Sc5Ge3 in P6_3/mcm, point defect V_Sc^0, under Sc-rich growth conditions, lattice site 4d (1/3, 2/3, 0) by DFT-r2SCAN => unrelaxed formation energy 2.68 eV, change of net moment 0.0 μB
Ba2W3O10 in C2/m, (001) surface, ending in Ba over Ba and O, from the bulk band edges by r²SCAN+U => electron affinity 1.23 eV
beta-trisilicon tetranitride, O_i–O_i pair by DFT-HSE06 (remark: O_i–O_i(-4) may not be converged; O_i–O_i can rearrange into a lower defect; shallow levels aren't counted) => lowest stable charge -4 e
KC3O4N3 in C2/m, point defect H_i by r²SCAN with HSE06 band edges => zero phonon line (electron capture at charge +1) 1.04 eV, relaxation energy (electron capture at charge +1) 0.53 eV, emission peak if radiative (electron capture at charge +1) 0.51 eV, emission width at 300 K (electron capture at charge +1) 0.50 eV
orthorhombic barium metasilicate, point defect Fe_Si by r²SCAN with HSE06 band edges => zero phonon line (electron capture at charge 0) 3.72 eV, relaxation energy (electron capture at charge 0) 1.38 eV, mean phonon energy (electron capture at charge 0) 77 meV, classical barrier to nonradiative capture (electron capture at charge 0) 0.99 eV, emission peak if radiative (electron capture at charge 0) 2.34 eV, emission width at 300 K (electron capture at charge 0) 0.81 eV
ZnIn2Te3Se in P1, point defect Al_Zn, in the growth regime where the defect forms most readily by r²SCAN+rVV10 with HSE06 band edges (remark: further charges may be stable) => formation energy with Fermi level at valence band top (charge +1) -0.36 eV, formation energy with Fermi level at valence band top (charge 0) 1.27 eV
lanthanum oxytelluride in I4/mmm, point defect H_i by DFT-HSE06 => transition level above valence band (+1/-1) 1.09 eV, transition level below conduction band (+1/-1) 1.69 eV
zinc-blende MgSe in F-43m, N on Se's site by r²SCAN+rVV10 with HSE06 band edges (remark: further charges may be stable) => zero phonon line (electron capture at charge 0) 2.55 eV, relaxation energy (electron capture at charge 0) 0.64 eV, mean phonon energy (electron capture at charge 0) 40 meV, lower bound on the Huang Rhys factor (electron capture at charge 0) 15.9, classical barrier to nonradiative capture (electron capture at charge 0) 1.44 eV, emission peak if radiative (electron capture at charge 0) 1.91 eV
HgCd2Te2Se in Cmc2_1, (010) face, HgTe2Se-terminated, with 2 Cd beneath, from the bulk band edges by r²SCAN+rVV10 => ionization energy 5.52 eV
MgGa2SiAs4 in I-42m, point defect Zn_Ga by r²SCAN with HSE06 band edges => transition level above valence band (0/-1) 0.04 eV, transition level below conduction band (0/-1) 1.51 eV
sillimanite-type lithium zinc fluorosulphate, (100) face, O-terminated, with ZnSO2 beneath, from the bulk band edges by DFT-HSE06 => ionization energy 9.40 eV
MgZn2Te3 in Cc, (101) face, MgZn2Te3-terminated, with MgZn2Te3 beneath, from the bulk band edges by r²SCAN+rVV10 => ionization energy 5.61 eV